Computed values

Formula & Space group & System & Theory & Remark & Result \\
\hline
scandium orthoaluminate perovskite & - & - & r2SCAN & - & Fröhlich coupling constant α for electrons 5.18; electron polaron binding energy 477 meV; hole Fröhlich parameter α$_h$ 3.28; binding energy E$_{pol}$ of a hole polaron 298 meV; mean longitudinal optical phonon energy 86 meV \\
Ga$_2$S$_3$ (gallium sesquisulfide) & Imm2, orthorhombic & - & r2SCAN & signs depend on the cell's orientation & frequency-doubling coefficient d$_{32}$ 19.8 pm/V; frequency-doubling coefficient d$_{31}$ -14.5 pm/V; frequency-doubling coefficient d$_{33}$ -4.68 pm/V \\
X1-lutetium orthosilicate & - & n-type carriers & r2SCAN + SOC & - & 300 K Seebeck coefficient when doped to 1e+18 carriers per cubic centimeter -399 μV/K; 300 K Seebeck coefficient when doped to 1e+19 carriers per cubic centimeter -208 μV/K; 300 K Seebeck coefficient when doped to 1e+20 carriers per cubic centimeter -66 μV/K \\
thallium silver selenide (TlAgSe) & Pnma, orthorhombic & - & r2SCAN & - & electronic part of the relative permittivity (ε$_{el}$) 13.1; ε$_{ion}$ 30.4; optical refractive index 3.62; birefringence 0.247; optical reflectivity at photon energies below E$_g$ 0.321; optical polarizability 14.2 Å³ per formula unit \\